Simulation summary

- bare Ru(0001) slab, reaction Ru(EtCp)(NC4H4) → Ru(EtCp)* + NC4H4* (Ru(EtCp)(NC4H4) = (ethylcyclopentadienyl)(pyrrolyl)ruthenium) at a full inhibitor layer of (dimethylamino)trimethylsilane (bound by SiMe3(NMe2) → SiC5H14N* + ½ H2; 1.9 per nm²), 1.57 nm² supercell: optB88-vdW//r2SCAN+rVV10 (remark: not checked against measurements; the inhibitors move aside, over an unknown barrier) ΔE, separated reactants → adsorbed products -0.74 eV
- amorphous Si3N4 surface bearing 4.3 fluorine atoms and 4.3 NH groups per square nanometer, etch step (*N)2SiF2 + HF(g) + HF(g) → (*N)SiF3 + *NH + HF(g) (HF breaking the Si-N back bond, with a second HF as the proton's relay; once the site has reacted with 1 HF), Si site with initial bond lengths Si-F 1.58, 1.58 Å and Si-N 1.72, 1.74 Å, breaking the 1.72 Å bond, 1.16 nm² cell: r2SCAN+rVV10 (remark: not checked against measurements; its edge-sharing tetrahedra may be unusually reactive; one patch of a glass that a learned potential made; one site of one small amorphous model; the surface is metastable, as it has a lower form) overall reaction energy (isolated reactants to isolated products) -1.09 eV, relative energy of the adsorbed product state (separated reactants = 0) -1.88 eV
- decomposition of adsorbed CH3N(C)CH2 to adsorbed CH3NC and adsorbed CH2 on the Mo(110) surface: rev-vdW-DF2 (remark: not checked against measurements) reaction energy with each species adsorbed separately -0.90 eV
- reaction CH3C(N)NC(CH2)CHO* + O* → CH3C(N)NC(CH2)CO* + OH* on the Cu(111) surface: optB88-vdW//rev-vdW-DF2 (remark: not checked against measurements) reaction energy with each species adsorbed separately -0.02 eV
- OH-terminated amorphous SiO2 (4.1 OH nm⁻²), reaction O-H* + Hf(OiPr)4 → O-Hf(OiPr)3* + iPrOH (Hf(OiPr)4 = tetraisopropoxohafnium) at a full inhibitor layer of bis(dimethylamino)dimethylsilane (bound by SiMe2(NMe2)2 + H* → SiC4H12N* + C2H7N; 2.1 per nm²), 1.45 nm² supercell: rev-vdW-DF2//r2SCAN+rVV10 (remark: not checked against measurements; one patch of a glass that a learned potential made; the slab has a lower form) ΔE, separated reactants → adsorbed products -0.54 eV
- (111) surface of iridium carrying 1.0 Cl per nm² on the terrace, etch step *IrCl3 + *Cl → IrCl4(g) (the Ir is an adatom, and takes Cl from the terrace), 1.02 nm² surface cell: RPBE//r2SCAN+rVV10 (remark: not checked against measurements) reaction energy to the adsorbed products, before desorption 0.25 eV
- *HCN → *CN + *H on the Al/Sc-terminated Al3Sc(111) facet: r2SCAN+rVV10//rev-vdW-DF2 (remark: not checked against measurements; the surface itself rearranges) reaction energy with each species adsorbed separately -0.06 eV
- reaction HCl* + O* → OH* + Cl* on Si-terminated hexagonal MoSi2(10-11): r2SCAN+rVV10//rev-vdW-DF2 (remark: not checked against measurements) reaction energy with each species adsorbed separately -1.45 eV
- the reaction CHCHC* → CCHC* + H* on Rh(111) precovered with 7.9 O per nm², 1.01 nm² cell: rev-vdW-DF2 (remark: not checked against measurements; the layer rearranges into a higher form than its reference, and a lower one may exist; the search may have missed a lower arrangement of the layer) reaction energy with each species adsorbed separately 0.63 eV
- loss of one Cl atom from adsorbed SiCl3I to the surface, forming SiCl2I* and Cl*, on Si-terminated NbSi2(10-12): r2SCAN+rVV10//rev-vdW-DF2 (remark: not checked against measurements) reaction energy with each species adsorbed separately -1.35 eV
- the reaction SiClCH3* → CH3* + SiCl* on Co(0001): rev-vdW-DF2 (remark: not checked against measurements) reaction energy with each species adsorbed separately 0.10 eV
- non-crystalline Si4O5N2, reaction Si-O + NH3 → Si-NH2 + H-O of one molecule with one Si-O bond, typical-bond average, N = 3: rev-vdW-DF2 on r2SCAN+rVV10 geometries (remark: the same calculation in r2SCAN+rVV10 missed its lab check on reaction energies; a learned potential made the glass; at some sites the attacked bond doesn't fully break) ΔE_rxn (vs. free molecule + empty glass, negative = favourable) 1.60 eV